We ran G₀W₀@r2SCAN + r2SCAN relaxation energies on copper-site molybdenum in cuprite (cuprous oxide) (remark: spin-orbit coupling matters here, and is left out; less sure for a partly filled d or f shell; a doubtful quasiparticle; not converged with the cell's size; not checked against measurements) and found that its trap level Et − Ev (0/1-) is 1.46 eV.

When the initial uptake of MoCl5 after the inhibitor 3-hexyne (100 Pa; a layer with a one-molecule gap in each cell wherever it stays) on bare Mo(110) vs. methylated a-SiO₂ as a SiOCH model (2.8 nm⁻² Si-CH₃, 1.4 nm⁻² OH) (at 10 Pa precursor) is calculated with transition-state theory on r2SCAN+rVV10 (no better than guessing on published processes) (remark: this method missed its lab check on sticking probabilities; first steps on ideal surfaces, not a film's selectivity; one patch of a glass that a learned potential made; the slab may have a lower form; this approach missed its lab check on selectivity; uptake on Mo(110) may be too high), the log10 of the relative uptake rate on Mo(110) versus SiOCH at 250 °C is 3.3, the log10 of the relative uptake rate on Mo(110) versus SiOCH at 400 °C is 3.7 and the log10 of the relative uptake rate on Mo(110) versus SiOCH at 550 °C is 3.9.

We ran r²SCAN on an O atom (bonded to 2 In and 2 Zn; 3.08 Å from the defect) at interstitial H (charge -1; as H on metal; nearest metals In at 1.8 Å, In at 2.1 Å, Zn at 2.3 Å, In at 3.2 Å and In at 3.3 Å) in amorphous multicomponent oxide with In, Ga and Zn cations in a mole ratio of 5:1:3 (remark: not checked against measurements; a learned potential made the glass; usually not the lowest form at this charge; includes a lasting rearrangement of the glass; without the cell's charged background, about 0.2 eV higher per unit of positive charge; with the core hole its sign may differ) and found that its O 1s BE shift (initial state only) vs. mean O BE of the defect-free film is -0.15 eV and its initial-state chemical shift of the O 1s XPS binding energy from the same atom's defect-free value is 0.06 eV.

We ran r²SCAN on an oxygen interstitial in diamond cubic silicon (most favourable atomic arrangement for each defect charge) and found that its Ω_rel at q = 0 is 12.4 Å³, its slope of the defect formation energy versus biaxial strain in the (001) plane (tensile positive) for charge state 0 is -95 meV/%, its strain sensitivity of the defect formation energy under [110] uniaxial tensile stress, signed minimum over orientations (q = 0) is -99 meV/% and its dE_f/dε for uniaxial stress ∥ [110] (ε > 0 in tension, q = 0, max. over orientations) is 10 meV/%.

We ran r²SCAN on calcium-site sodium in fluorite calcium fluoride (net charge -1 e) (remark: such values missed their lab check, which had only other elements) and found that its initial-state F 1s core-level binding-energy shift relative to the perfect crystal, averaged over 8 atoms 2.4 Å from the defect center is -0.93 eV and its initial-state Ca 2p core-level binding-energy shift relative to the perfect crystal, averaged over 7 atoms 3.8 Å from the defect center is -0.54 eV.

When scandium-doped bulk GaN in the graphite-like hexagonal phase (sheets held planar, 16.7% doping on a cation basis, dopants filling neighboring sheets one by one) (Ga₄₀Sc₈N₄₈ supercell, zero stress) is calculated with r2SCAN+rVV10, the average Bader charge of Ga is 1.70 e, the average Bader charge of Sc is 1.89 e and the average Bader charge of N is -1.73 e.

When the 5 non-hydroxyl O atoms (those within 4 Å of the defect) at interstitial H (charge -1; as a hydroxyl; nearest metals Ga at 2.6 Å, In at 2.9 Å, In at 3.0 Å, Ga at 3.8 Å and Zn at 3.8 Å) in amorphous InGaZnO4 of low density (4.75 g/cm³) is calculated with r²SCAN (remark: not checked against measurements; a learned potential made the glass; metals trap two of the electrons, and in HSE06 such forms are almost never as stable as charge +1; without the cell's charged background, about 0.2 eV higher per unit of positive charge), the average O 1s XPS binding-energy shift (initial-state approximation, referenced to the same atoms without the defect) is -0.33 eV.

We ran ωB97M-V//ωB97X-D3(BJ) on the reaction SiH₂(NiPr₂)(g) + e⁻ → SiH₂⁻(g) + NiPr₂(g) (remark: not checked against measurements) and found that its thermochemical threshold Eth(0 K) is 1.83 eV.

When substitutional Pt on the Si site 2.8 Å below the Si/Ti-terminated C54-TiSi₂(131) surface (axis convention a < b < c) is calculated with r2SCAN+rVV10 on rescaled rev-vdW-DF2 geometries (remark: the same calculation in rev-vdW-DF2 missed its lab check on pure metals), the substitution energy E_sub (Pt on the Si site, elemental solid reference states) is 0.28 eV and the impurity segregation energy, E(this site) − E(same site type 4.6 Å deep) is -0.53 eV.

We ran detailed balance with unit sticking on optB88-vdW//rev-vdW-DF2 on Rh(211) slab with adsorbed atomic F (remark: the same calculation in rev-vdW-DF2 missed its lab check on binding energies) and found that its log10 k_des (s⁻¹) at 200 °C is -30.7, its log10 k_des (s⁻¹) at 300 °C is -22.8 and its log10 k_des (s⁻¹) at 400 °C is -17.3.

When the gas-phase dissociative ionization e⁻ + SbHMe2 → SbHMe⁺ + CH3 + 2 e⁻ is calculated with PBE0-D3(BJ)//ωB97X-D3(BJ) (remark: not checked against measurements), the thermochemical threshold Eth(0 K) is 10.47 eV.

We ran LAK ΔSCF on r2SCAN geometries on an O atom (of a hydroxyl; neighbours In at 2.27 Å (which has 6 O), In at 2.28 Å (6 O), In at 2.62 Å (6 O); H at 0.972 Å; 0.97 Å from the defect) at interstitial H (charge +1; as a hydroxyl; nearest metals In at 2.6 Å, In at 2.6 Å, In at 3.0 Å, Ga at 3.2 Å and In at 3.8 Å) in amorphous multicomponent oxide with In, Ga and Zn cations in a mole ratio of 3:1:1 (remark: a learned potential made the glass; without the cell's charged background, about 0.2 eV higher per unit of positive charge) and found that its O 1s XPS binding energy shift vs. the mean over O atoms in the defect-free film is 1.90 eV.

We ran r²SCAN on Si on Ga's site next to interstitial O in β-Ga2O3 [C2/m] (charge -1, on the Ga site with 4 O at 1.84 to 1.87 Å, atom: O with 1 Si at 1.70 Å, 2 Ga at 1.90 to 2.02 Å and 1 O at 2.22 Å, part of the defect) and found that its ground-state partial charge on oxygen from Bader analysis is -1.45 e.

When a single gas-phase pair of neutral Na and Ir atoms (pair potential normalized to the Coulomb repulsion of the bare nuclei, lowest electronic state obtained) is calculated with scalar-relativistic r2SCAN (remark: not checked against measurements), the screening function χ at an internuclear separation of 0.6 Å is 0.0336, the screening function χ at an internuclear separation of 0.7 Å is 0.0229 and the screening function χ at an internuclear separation of 0.8 Å is 0.0160.

When the hop of a single Zn impurity into an adjacent Ru vacancy in ruthenium (Ru) [No. 194] (jump vector (1, 1, 0) in fractional coordinates, jump length 2.7 Å) is calculated with PBEsol (remark: not checked against measurements), the migration energy Em is 0.92 eV.

When Pca2₁ HfO₂ with Zr on 75% of cation sites, the dopants filling neighbouring cation planes one after another along b (zero stress, Zr₂₄Hf₈O₆₄ supercell, homogeneous switching via Pbcm with O atoms crossing the cation planes) is calculated with r2SCAN+rVV10, the volume per cation at the transition state is 32.83 Å³ and the theoretical band gap (at the transition state) is 4.56 eV.